1. Ge5Si (space group I-4m2): PBEsol volume 22.3 Å³ per atom
2. ZrMg2O4 (space group Imma): rigid-ion Morse (force field) volume 12.0 Å³ per atom
3. silicon dioxide (SiO2) (space group I4_1/amd): non-SCC DFTB (tight binding) energy relative to the P3221 structure 312.9 meV/atom
4. ordered In0.25Ga0.75N (space group Pm): PBE (remark: doubtful) static dielectric constant 13.0
5. titanium aluminide (TiAl) (space group P4/mmm), fixed MnAl cell: RPBE density of states within about 0.2 eV of the Fermi level 0.793 states/eV per atom, mean Fermi velocity 4.033 10⁵ m/s
6. Al3CuNiCo (space group Pm), -2.25% equibiaxial strain in (010): PBEsol density of states within about 0.4 eV of the Fermi level 0.420 states/eV per atom, spin polarisation near the Fermi level -6.63 %, largest spin moment on one atom 0.421 μB, energy relative to the unstrained cell 6.494 meV/atom, mean in-plane stress, positive in tension -3.889 GPa
7. CrN (space group P-6m2), -1.2% biaxial strain in the (11-20) plane: PBE strain normal to the (11-20) plane 0.619 %
8. GeZr2O6 (space group C2): MACE-MPA-0 (machine-learned potential) shear modulus (Hill average) 8.61 GPa, Young's modulus (Hill average) 22.20 GPa, Poisson's ratio (Hill average) 0.290, longitudinal speed of sound in a polycrystal 3.103 km/s, transverse speed of sound in a polycrystal 1.689 km/s, elastic Debye temperature 201.8 K